DFT results

HSE06 run on regular Si-Si bond with added F near the interface of Si4O5N2 on Si(001), 1.0 Å from interface 1 on the Si side (remark: one site in one model; not checked against measurements) finished: binding energy (positive = bound) relative to interstitial F located 5.3 Å into the Si, with the Fermi level at the Si valence band maximum = 1.51 eV, energy gained on trapping F from an interstitial site 5.3 Å deep in the Si with EF at Si midgap = 1.51 eV